Computed values

At the MVS level, TlAlPAs (space group Cm, no. 8) shows a harmonic average of the effective mass of holes over crystal directions of 0.261 m0. At the DD-RSH-CAM level, MgZnTe2 (space group P-4m2, no. 115) (2/2 SL) shows a calculated bandgap energy of 3.08 eV. According to DFT (PBEsol), HfNiSi (space group I4/mmm, no. 139) has a V/N of 14.4 A^3/atom. According to DFT (PBEsol), magnesium telluride (space group R3m, no. 160) (+1% (0001) biaxial strain) has a strain energy Es of 1.222 meV/atom and an average in-plane stress (σxx + σyy)/2 (tensile > 0) of 0.584 GPa. At the DFT (r2SCAN) level, LuAgSe2 (space group P2/m, no. 10) shows a V/N of 25.4 A^3/atom. According to PET-OMAD-S+D3(BJ) (machine-learned potential), half-Heusler HfRhAs (space group F-43m, no. 216) has a longitudinal sound speed in the polycrystalline material of 4.774 km s⁻¹, a polycrystalline transverse sound velocity of 2.305 km s⁻¹ and a Debye temperature ΘD from the average sound velocity of 296.3 K. According to hybrid DFT (HSE06), TaNb2Au6Ga3 (space group Cmmm, no. 65) has a ΔHf of -0.11 eV atom⁻¹. According to DFT (LDA), InGa3SbAs3 (space group Pm) has a calculated bandgap energy of 0.00 eV. At the Tersoff (force field) level, 3C-silicon carbide (space group F-43m, no. 216) (shear strain of +0.75% between the [110] and [001] directions) shows a strain energy Es of 0.378 meV/atom and a shear stress τ of 1.650 GPa. At the hybrid DFT (HSE06) level, Pb6CdSTe6 (space group R3m, no. 160) shows a V/N of 32.3 A^3/atom. According to PBEsol0, Mg5ZnO6 (space group P-4m2) has a V/N of 14.2 A^3/atom. According to hybrid DFT (HSE06), Ga2AlSbAs2 (space group Cm, no. 8) has a calculated Eg (direct) of 1.346 eV and a harmonic average of the effective mass of holes over crystal directions of 0.162 m0. According to DFT (r2SCAN), TaV4 (space group I4/m, no. 87) has a V/N of 14.3 A^3/atom. At the HISS level, Mg2Sn2P3As (space group C2, no. 5) (+1.5% (001) biaxial strain) shows a V/N of 25.7 A^3/atom. According to PET-OMat-S (machine-learned potential), TiCoGe (space group P-62m) (-3.6% uniaxial strain along [11-20]) (remark: without LO-TO splitting) has a highest Γ-point phonon frequency of 316 1/cm. At the OFR2 level, Y2RuSi (space group P4/mmm, no. 123) shows a ΔHf of -0.45 eV atom⁻¹. According to TM, BaMgAl (space group I4/mmm, no. 139) (-1% axial strain in the [110] direction) has a V/N of 30.7 A^3/atom. According to HSEsol, BaLa (space group P-6m2, no. 187) (remark: without LO-TO splitting) has a highest Γ-point phonon frequency of 90 1/cm. According to DFT (PBEsol), CsLuO2 (space group P63/mmc, no. 194) has a Debye temperature ΘD from the average sound velocity of 313.2 K. At the hybrid DFT (HSE06) level, cobalt aluminide (space group P213, no. 198) shows a V/N of 11.7 A^3/atom. At the hybrid DFT (HSE06) level, Mg2BN2I (space group C2/c, no. 15) shows a lowest optical phonon frequency at Γ (imaginary shown as negative) of 60.52 1/cm. According to DFT (r2SCAN), In2CoNiSb2 (space group R3m, no. 160) (-1% (10-10) biaxial strain) has an electronic DOS in a window of about ±0.2 eV centered on the Fermi energy of 0.293 states/eV per atom, a strain energy Es of 1.989 meV/atom and an average in-plane stress (σxx + σyy)/2 (tensile > 0) of -1.636 GPa. According to GW (G0W0 from r2SCAN), Sc2InAl2N5 (space group R3m, no. 160) has a calculated bandgap energy of 2.00 eV. At the optB88-vdW level, MgLuNi2P2 (space group P-3m1) shows a calculated bandgap energy of 0.00 eV.